First-principles data

GGA-PBEsol predicts that the band of the Hf-Cl stretch of Cl bonded to Hf and La (one mode per cell) at the reacting site after the step HfCl4 → HfCl3* + Cl* on bare hexagonal La2O3(0001) (cell area 1.2 nm²) (remark: other bonds also changed, which the equation doesn't show; the product may have lower forms) has a mean length of the bonds involved in the stretch of 2.434 Å. RPBE//rev-vdW-DF2 predicts that atomic Cu adsorbed on Al-terminated θ-CuAl2(001) precovered with 5.5 Cu per nm² (surface cell area 1.46 nm²) (remark: the same calculation in rev-vdW-DF2 missed its lab check on clean surfaces; the surface itself rearranges; an adsorbed state may be short-lived; the layer has a lower arrangement that the search missed) has a formation energy relative to Cu(s) of -0.29 eV and a shift in adsorption energy vs. the clean surface (positive if weaker) of -0.62 eV. HSE06 on r2SCAN+rVV10 geometries gives zinc blende AlN with Li on 8.33% of the cation sites and Hf on 16.7% of the cation sites (stress-free, one quasi-random Al36Hf8Li4N48 cell) (remark: not checked against measurements) an E − Ewz of 132.2 meV per formula unit. r2SCAN+rVV10 gives the (111) surface of cubic bixbyite Y2O3, initially clean, after substitution of 2 Br for each of 4.6 O atoms per nm² (1.94 nm² surface cell) (remark: a rebuilt layer, which a real surface needn't reach) a ΔE_vac vs. the unmodified surface (referenced to the potential deep in the slab) of 1.50 eV. r2SCAN+rVV10 predicts that the band of the Si-O stretch of OH bonded to Si (one mode per cell) at the reacting site after the step O-H* + Ir(EtCp)(cod) → O-Ir(cod)* + EtCpH (cod = 1,5-cyclooctadiene) on SiO2(101) (α-cristobalite, 4.9 single silanols/nm²) (cell area 1.6 nm²) (remark: such values missed their lab check in r2SCAN+rVV10; the product may have lower forms) has a harmonic frequency ω of 925 cm⁻¹ and a harmonic frequency with H replaced by D of 927 cm⁻¹. RPBE//rev-vdW-DF2 predicts that the dissociation SiHCl3* → SiCl3* + H* on the mixed Ru/Si-terminated RuSi(110) surface (CsCl structure) precovered with 2.1 tmm per nm² (0.97 nm² cell, tmm: trimethylenemethane) (remark: it may split as it lands; a lower path may have been missed; the reactant is unbound in this method, so this means little) has an activation barrier relative to the adsorbed reactant of 0.48 eV. DD-PBE0 on HSE06 geometries predicts that N on O's site next to Ti on In's site in bixbyite In2O3 in Ia-3 (charge +3, spin 1/2, on the In site with 6 O at a mean 2.19 Å, about C1 symmetry, nucleus: O with 4 In at 2.11 to 2.27 Å, 3.41 Å from the atom with the most spin) has an isotropic hyperfine parameter a for ¹⁷O of -2.66 MHz, an anisotropic part b of the ¹⁷O hyperfine interaction (A∥ = a_iso + 2b) of -2.38 MHz, a ¹⁷O CQ of 1.96 MHz and an atomic spin population (Voronoi partitioning) of 0.013 electrons. TASK predicts that interstitial-type Zn defect near the boundary of non-crystalline HfO2 on non-crystalline InGaZn4O7 (5.9 Å into the amorphous HfO2 from interface 1, bonded to 5 O at charge +2) (remark: one site in one model; shallow levels aren't counted; includes a wider rearrangement of the stack) has a stable charge q between the valence and conduction band edges of a-InGaZn4O7 of 2 e. HSE predicts that Ca on Al's site next to Li on Al's site in wurtzite AlN in P63mc (charge 0, spin 1/2, about C1 symmetry, nucleus: Li with 4 N at 1.87 to 2.04 Å, part of the defect, 2.04 Å from the atom with the most spin) (remark: the sign means little, as η is near 1) has a ⁷Li quadrupolar coupling constant CQ of 0.41 MHz and an asymmetry parameter of the electric-field-gradient (EFG) tensor of 0.90. r2SCAN-D4/SMD//B3LYP-D4 predicts that the aqueous-phase Si-Si bond-breaking reaction of HF with SiF3-Si(SiH3)(GeH3)2 (a model compound for SiGe) (associative pathway, 3 additional explicit waters, etchant concentration 1 mol/L) (remark: this method missed its lab check) has a free energy of the pre-reaction complex with respect to the isolated reactants at 25 °C of 26.2 kJ/mol, a ΔG(INT1, adduct) at 25 °C relative to separated reactants of 4.9 kJ/mol, a Gibbs energy change from the separated reactants to transition state 2 (Si–Si bond scission) at 25 °C of 77.1 kJ/mol, a ΔG(separated reactants → Int2) at 25 °C, with the bond cleaved and a new substituent on the central atom of 64.0 kJ/mol, a Gibbs free energy change from the separate reactants to transition state 3 (forming the Si–O bond and transferring H) at 25 °C of 61.5 kJ/mol and a Gibbs free energy of the product complex relative to the separated reactants at 25 °C of -82.7 kJ/mol. PW6B95-D3(BJ)//ωB97X-D3(BJ) predicts that Ir(acac)(CO)2 + PH3 → Ir(PH2)(CO)2 + Hacac (gas phase) (Hacac: acetylacetone (enol), acac: acetylacetonate) (remark: the same calculation in ωB97M-V missed its lab check on activation energies; the saddle lies below the separated products) has an activation enthalpy at 298 K relative to the separated reactants on the singlet surface of 61.3 kJ/mol. PBEsol + Landauer transport predicts that the (41-53) twin boundary in WC-type WC (remark: the same calculation in r2SCAN missed its lab check on pure metals' clean boundaries) has a resistance-area product of 5.27 fΩ m², a mean electron reflectance of 61.8 % and a Landauer conductance per unit area of 0.1173 ×10¹⁵ S/m².